{"formula": "amorphous Ga-Zn mixed oxide with a molar Ga-to-Zn ratio of 5:1", "case": "O atom (bonded to 2 Ga and 1 Zn; 3.89 Å from the defect) at an O vacancy holding two H (charge 0; as two H on metals; the missing O was bonded to 3 Ga; nearest metals Ga at 1.6 Å, Ga at 2.0 Å, Ga at 2.1 Å, Ga at 3.5 Å and Ga at 3.5 Å)", "xc": "LAK on r2SCAN geometries", "remark": "such values missed their lab check; a learned potential made the glass", "nuclear quadrupole coupling constant C_Q of ¹⁷O [MHz]": 4.67}